Computed values

Q: What does DFT (r2SCAN) give for B2 AgMg (remark: not checked against measurements)?
A: The share of the Fermi surface area (open sheets) is 89 % and the share of the Fermi surface area (closed hole pockets) is 11 %.

Task: estimate the DFT (r2SCAN) result for Ti2AlN (space group P63/mmc) (remark: not checked against measurements).
Answer: share of the Fermi surface area (open sheets) 93 % and share of the Fermi surface area (closed hole pockets) 7 %

Q: What does DFT (r2SCAN) give for NiMgGe (space group Pnma, orthorhombic) (remark: not checked against measurements)?
A: The share of the Fermi surface area (open sheets) is 97 %, the share of the Fermi surface area (closed hole pockets) is 3 % and the share of the Fermi surface area (closed electron pockets) is 1 %.

Task: estimate the DFT (r2SCAN) result for B2 CdAg (remark: not checked against measurements; the lattice has imaginary phonons at 295 K in one or more functionals).
Answer: share of the Fermi surface area (open sheets) 86 % and share of the Fermi surface area (closed hole pockets) 14 %

Q: What does DFT (r2SCAN) give for Zr2Si (dizirconium silicide) (space group I4/mcm, tetragonal) (remark: not checked against measurements)?
A: The share of the Fermi surface area (open sheets) is 52 % and the share of the Fermi surface area (closed hole pockets) is 47 %.

Q: What does DFT (r2SCAN) give for CsCl-type LiAg (space group Pm-3m) (remark: not checked against measurements)?
A: The share of the Fermi surface area (open sheets) is 37 % and the share of the Fermi surface area (closed electron pockets) is 63 %.

Q: What does DFT (r2SCAN) give for Zn2AuAg (space group Fm-3m, cubic) (remark: not checked against measurements)?
A: The share of the Fermi surface area (open sheets) is 86 % and the share of the Fermi surface area (closed hole pockets) is 14 %.

Q: What does DFT (r2SCAN) give for AuCu3-type Ga3Lu (remark: not checked against measurements)?
A: The share of the Fermi surface area (open sheets) is 79 % and the share of the Fermi surface area (closed electron pockets) is 21 %.

Q: What does DFT (r2SCAN) give for Cu2Sc (space group I4/mmm, tetragonal) (remark: not checked against measurements)?
A: The share of the Fermi surface area (open sheets) is 100 %.

Q: What does DFT (r2SCAN) give for SnNi2Zr2 (space group P4/mbm, tetragonal) (remark: not checked against measurements; the lattice has imaginary phonons at 295 K in one or more functionals)?
A: The share of the Fermi surface area (open sheets) is 90 %, the share of the Fermi surface area (closed electron pockets) is 5 % and the share of the Fermi surface area (closed hole pockets) is 5 %.

Task: estimate the DFT (r2SCAN) result for CsCl-type RhMg (remark: not checked against measurements).
Answer: share of the Fermi surface area (open sheets) 93 % and share of the Fermi surface area (closed hole pockets) 7 %

Q: What does DFT (r2SCAN) give for tetragonal Mo5Si3 (space group I4/mcm) (remark: not checked against measurements)?
A: The share of the Fermi surface area (open sheets) is 45 %, the share of the Fermi surface area (closed hole pockets) is 39 % and the share of the Fermi surface area (closed electron pockets) is 16 %.